First-principles data

Compound	Case	Functional	Remark	Result
OH-terminated amorphous SiO₂ (4.1 OH nm⁻²)	band of the O-H stretch of hydrogen-bonded OH bonded to Si (the highest in wavenumber of 3 such; one mode per cell) at the reacting site after the step O-H* + SiMe3(OMe) → O-SiMe2(OMe)* + CH4, cell area 1.5 nm²	GGA-PBEsol	not checked against measurements; one small patch, and a learned potential made the glass; the product may have lower forms	I_IR per cell (E ⊥ surface) 10 km/mol
Si(100)-(2×1), with one H on each dimer atom	band of the bend of CH bonded to two C and Ru (mixed with the C-C stretch of CH bonded to two C and Ru; the 2nd highest in wavenumber of 5 such; 2 modes per cell) at the reacting site after the step Si-H* + Ru(EtCp)(dmpd) → Si-Ru(EtCp)* + Hdmpd (dmpd = 2,4-dimethylpentadienyl), 1.2 nm² cell	r2SCAN+rVV10	not checked against measurements; the product may have lower forms	I_IR per cell (E ⊥ surface) 0.3 km/mol
β-Si₃N₄(0001) with surface densities of 6.0 nm⁻² for NH₂ and 6.0 nm⁻² for NH	band of the rock of NH2 bonded to Si (one mode per cell) at the reacting site after the step N-H* + HfCl4 → N-HfCl3* + HCl, cell area 1.5 nm²	GGA-PBEsol	not checked against measurements; the product may have lower forms; less sure, as it couples to atoms that were held; rough, from few k-points	IR band intensity per simulation cell (sum over both field directions parallel to the surface) 280 km/mol
bare Ir(111) surface	band of the up-and-down vibration of H bonded to three Ir (one mode per cell) at the reacting site before the step NMe2* + H* → HNMe2 (earlier: HNMe2 dissociates at a bond to H), cell area 1.0 nm²	rev-vdW-DF2	not checked against measurements	I_IR per cell (E ⊥ surface) 0.1 km/mol